First-principles data

Co$_{3}$Fe$_{5}$B$_{4}$ (space group Cm), neutral B vacancy (next to 2 B, 1 Co and 7 Fe), 36 atoms per supercell / r2SCAN / average nearest-neighbor outward relaxation at the defect site: -0.016 Å / greatest distance moved by any host atom: 0.061 Å
Hf3Ti2In3 (space group P63/mcm), neutral In vacancy, 32-atom cell / r2SCAN / average nearest-neighbor outward relaxation at the defect site: -0.063 Å / greatest distance moved by any host atom: 0.135 Å
Pb$_{5}$Se$_{3}$Te$_{2}$ (space group Immm), neutral Pb on the Se site (site 1 of 2), 30 atoms per supercell / r2SCAN / average nearest-neighbor outward relaxation at the defect site: 0.060 Å / greatest distance moved by any host atom: 0.198 Å
Ag$_{2}$CaSr (space group Pmma), neutral Ag vacancy (next to 2 Ag, 6 Ca and 1 Sr), 32 atoms per supercell / r2SCAN / average nearest-neighbor outward relaxation at the defect site: 0.014 Å / greatest distance moved by any host atom: 0.078 Å
CuRh$_{4}$Sr$_{2}$Sb$_{3}$ (space group P-4m2), neutral Rh vacancy (site 3 of 3), 30 atoms per supercell / r2SCAN / average nearest-neighbor outward relaxation at the defect site: -0.135 Å / greatest distance moved by any host atom: 0.246 Å
W2SSeTe2 (space group P3m1), neutral W vacancy (next to 3 S and 3 Se), 24-atom cell / r²SCAN+rVV10 / average nearest-neighbor outward relaxation at the defect site: 0.053 Å / greatest distance moved by any host atom: 0.144 Å
Mg4Bi3 (space group I-43d), neutral Bi vacancy, 28-atom cell / r2SCAN / average nearest-neighbor outward relaxation at the defect site: 0.241 Å / greatest distance moved by any host atom: 0.311 Å
LaIr2Zn2B (space group P4/mmm), neutral Zn-on-B antisite, 24-atom cell / r2SCAN / average nearest-neighbor outward relaxation at the defect site: 0.118 Å / greatest distance moved by any host atom: 0.568 Å